Calculated properties

[DFT-HSE06] 4H-SiC, Ni_C, on the 2a site with 4 Si neighbours at a mean 1.89 Å, with the pure elements as reservoirs (remark: a hybrid suits this metal reservoir poorly; not checked against measurements): formation energy with Fermi level in mid gap = 4.70 eV, most stable charge with Fermi level in mid gap = 2 e, formation energy with Fermi level at valence band top (charge +2) = 1.56 eV, formation energy with Fermi level at valence band top (charge +1) = 3.23 eV, formation energy with Fermi level at valence band top (charge 0) = 5.12 eV, formation energy with Fermi level at valence band top (charge -1) = 7.85 eV
[r²SCAN molecular dynamics] W(110), with half a layer of O in threefold hollows (2×1), recoil ejection of O from the surface, kick along the outward normal to the O atom, which has 3 O-W bonds to the surface and is outermost, 1.13 nm² cell at 0 K, one trajectory after a recoil of 7.778 eV: greatest force pulling the O back = 5.63 eV/Å, rise of the O at the greatest force = 0.71 Å, angle of its flight from the normal (as the O comes clear) = 12 degrees, kinetic energy of its lateral motion (as the O comes clear) = 0.02 eV, kinetic energy of the slab (as the O comes clear) = 0.17 eV, largest displacement in the slab (as the O comes clear) = 0.13 Å
[r²SCAN+rVV10] wurtzite AlN doped with Ge (6.25% of cation sites), charge-compensated by cation vacancies (2.08% of cation sites), stress-free, one quasi-random Al44Ge3N48 cell, uniform polarization reversal through the layered hexagonal structure (remark: not checked against measurements): switching barrier = 226.3 meV per formula unit, energy of the reversed state relative to the start, with the dopants left in place = 1.7 meV per formula unit, spontaneous polarization (half the charge switched along c) = 134.7 μC/cm²
[transition-state theory on rev-vdW-DF2//r²SCAN+rVV10] a-SiO2 (4.1 OH/nm²), H2O adsorbed on a full inhibitor layer of 2,2,6,6-tetramethyl-3,5-heptanedione (enol) (bound by Hthd + OH* → C11H19O2* + H2O; 1.4 per nm²), 1.45 nm² cell (remark: r2SCAN+rVV10 missed its lab check on layers' densities and losses; one patch of a glass that a learned potential made; the reference surface relaxed to a lower form; the slab has a lower form): Arrhenius activation energy of molecular desorption (250 °C) = 0.28 eV, log10 of the rate constant of molecular desorption in s⁻¹ (150 °C) = 12.0, log10 of the rate constant of molecular desorption in s⁻¹ (250 °C) = 12.7, log10 of the rate constant of molecular desorption in s⁻¹ (350 °C) = 13.1